Computed values

## tetragonal (P42/nmc) HfO2 with Gd on 6.25% of the cation sites and F on 3.12% of the anion sites, stress-free, one quasi-random Hf30Gd2O62F2 cell
DFT (r2SCAN) results
remark: not checked against measurements; the tetragonal cell is distorted, and is tetragonal only on average
shortest edge of the pseudocubic cell: 5.092 Å
middle edge of the pseudocubic cell: 5.109 Å
longest edge of the pseudocubic cell: 5.221 Å

## cation-anion co-doped m-HfO2 (P21/c), La on 6.25% of cation sites, F on 3.12% of anion sites, cell and ions relaxed to zero stress, single Hf30La2O62F2 SQS cell
hybrid DFT (HSE06) results
remark: not checked against measurements
shortest edge of the pseudocubic cell: 5.185 Å
middle edge of the pseudocubic cell: 5.198 Å
longest edge of the pseudocubic cell: 5.353 Å

## Hf0.5Zr0.5O2:Y (12.5 cat%) in the monoclinic P21/c phase with compensating V_O on 3.12% of sites, coherent with the (001) plane of the polar phase at 0% biaxial strain, in its own most stable orientation, one SQS supercell (Hf14Zr14Y4O62)
r2SCAN+rVV10 results
remark: not checked against measurements
shortest edge of the pseudocubic cell: 5.079 Å
middle edge of the pseudocubic cell: 5.255 Å
longest edge of the pseudocubic cell: 5.311 Å

## scandium-doped Hf0.5Zr0.5O2, antipolar orthorhombic phase (Pbca), 18.8% of cation sites doped, 4.69% of oxygen sites vacant as compensation, cell and ions relaxed to zero stress, single Hf13Zr13Sc6O61 SQS cell
DFT (r2SCAN) results
remark: not checked against measurements
shortest edge of the pseudocubic cell: 5.059 Å
middle edge of the pseudocubic cell: 5.098 Å
longest edge of the pseudocubic cell: 5.175 Å

## Hf0.5Zr0.5O2 (Pbcn, SG 60) with scandium at 6.25% of cation sites, charge neutrality being kept by oxygen vacancies at 1.56% of oxygen sites, cell and ions relaxed to zero stress, single Hf15Zr15Sc2O63 SQS cell
DFT-PBEsol results
remark: not checked against measurements
shortest edge of the pseudocubic cell: 4.955 Å
middle edge of the pseudocubic cell: 5.198 Å
longest edge of the pseudocubic cell: 5.667 Å

## antipolar HfO2 (orthorhombic, Pbca, No. 61) with cation-site occupancies of 3.12% Gd and 3.12% Sc and a compensating O-site vacancy fraction of 1.56%, cell and ions relaxed to zero stress, single Hf30GdScO63 SQS cell
r2SCAN+rVV10 results
remark: not checked against measurements
shortest edge of the pseudocubic cell: 5.011 Å
middle edge of the pseudocubic cell: 5.060 Å
longest edge of the pseudocubic cell: 5.229 Å

## monoclinic (P21/c) HfO2 with Er on 18.8% of the cation sites and compensating vacancies on 4.69% of the O sites, stress-free, one quasi-random Hf26Er6O61 cell
DFT (LDA) results
remark: not checked against measurements
shortest edge of the pseudocubic cell: 5.120 Å
middle edge of the pseudocubic cell: 5.153 Å
longest edge of the pseudocubic cell: 5.255 Å

## Si-doped m-HfO2 (P21/c), 12.5 cat% Si, cell and ions relaxed to zero stress, single Hf28Si4O64 SQS cell
hybrid DFT (HSE06) results
remark: not checked against measurements; the monoclinic phase is strongly distorted
shortest edge of the pseudocubic cell: 5.052 Å
middle edge of the pseudocubic cell: 5.087 Å
longest edge of the pseudocubic cell: 5.340 Å

## m-phase Hf0.5Zr0.5O2 (P21/c) containing lanthanum at 3.12% and tantalum at 3.12% of all cations, cell and ions relaxed to zero stress, single Hf15Zr15LaTaO64 SQS cell
DFT (LDA) results
remark: not checked against measurements
shortest edge of the pseudocubic cell: 5.082 Å
middle edge of the pseudocubic cell: 5.177 Å
longest edge of the pseudocubic cell: 5.227 Å

## t-ZrO2:Al (P42/nmc) with 18.8% Al on the cation sublattice and 4.69% charge-compensating V_O on the O sublattice, cell and ions relaxed to zero stress, single Zr26Al6O61 SQS cell
DFT-PBEsol results
remark: not checked against measurements; the tetragonal cell is distorted, and is tetragonal only on average
shortest edge of the pseudocubic cell: 5.005 Å
middle edge of the pseudocubic cell: 5.058 Å
longest edge of the pseudocubic cell: 5.154 Å

## Hf0.5Zr0.5O2:B (6.25 cat%) in the monoclinic P21/c phase with compensating V_O on 1.56% of sites, cell and ions relaxed to zero stress, single Hf15Zr15B2O63 SQS cell
DFT (LDA) results
remark: not checked against measurements
shortest edge of the pseudocubic cell: 5.069 Å
middle edge of the pseudocubic cell: 5.126 Å
longest edge of the pseudocubic cell: 5.258 Å

## Ce-doped m-HfO2 (P21/c), 6.25 cat% Ce, coherent with the (111) plane of the polar phase at +3% biaxial strain, in its own most stable orientation, one SQS supercell (Hf30Ce2O64)
DFT-PBEsol results
remark: not checked against measurements
shortest edge of the pseudocubic cell: 4.984 Å
middle edge of the pseudocubic cell: 5.145 Å
longest edge of the pseudocubic cell: 5.345 Å